| formula | symmetry | case | functional | remark | near-Fermi-level density of states (DOS, window half-width ≈ 0.4 eV) [states/eV per atom] |
|---|---|---|---|---|---|
| Ge$_2$Pt$_4$Sr$_3$ | No. 12 | lanthanum dopant on a strontium site (LaSr) (12-fold site), 1 in 9 | HSE03 | - | 0.363 |
| Ba$_2$CaMg$_3$ | No. 123 | - | LDA | - | 0.843 |
| HfTiPd4 | Cmmm | - | WC | - | 0.622 |
| Ba2ZnAl2 | C2/m | Hg substituting for Zn, 1 in 7 | HSE06 | - | 0.629 |
| Hf2ZrPd9 | P4/mmm | neutral H interstitial, 24-atom cell | r2SCAN+SOC | doubtful: the average over energy may be far from the value at the Fermi level itself, and can even change the other way | 0.274 |
| Sr3CaAl8 | Cm | - | MVS | - | 0.424 |
| ordered PtS$_{0.4}$Se$_{0.6}$Te | No. 156 | - | HSE06+D3(BJ) | - | 0.233 |
| O$_6$OsSr$_2$Ti | No. 225 | - | HSE03 | - | 0.452 |